{"formula": "SnGe2", "sg": "P3m1", "case": "neutral Ge-on-Sn antisite (site 2 of 2), 24-atom cell", "xc": "r²SCAN+rVV10", "density of states within about 0.4 eV of the Fermi energy [states/eV per atom]": 0.059}
{"formula": "NiSi", "sg": "Pmmn", "case": "neutral Si vacancy, 32-atom cell", "xc": "optB88-vdW", "density of states within about 0.4 eV of the Fermi energy [states/eV per atom]": 0.229}
{"formula": "AuTlI4", "sg": "P2_1/c", "case": "two-dimensional crystal, 1 layer", "xc": "GGA-PBE", "calculated Eg [eV]": 0.71}
{"formula": "HfSnSi2O8", "sg": "I-4m2", "xc": "MS2", "electron band mass [m_e]": 0.41}
{"formula": "NbV3Se8", "sg": "C2/m", "xc": "GGA-PBEsol", "density of states within about 0.4 eV of the Fermi energy [states/eV per atom]": 0.580, "spin polarization near the Fermi level [%]": 30.33, "largest atomic spin magnetic moment [μ_B]": 1.143}
{"formula": "(110)-oriented lithium vanadium oxyfluoride surface", "sg": "C2/m", "case": "7.9 Å film", "xc": "r²SCAN+D3(BJ)", "E_vac − E_VBM [eV]": 3.19}
{"formula": "A-type Y2O3", "sg": "P-3m1", "xc": "GGA-PBE", "a-axis lattice constant [Å]": 3.670, "c lattice constant [Å]": 5.901}
{"formula": "Pb6SeS5", "sg": "C2/m", "xc": "PET-OMat-S (machine-learned potential)", "bulk elastic modulus [GPa]": 49}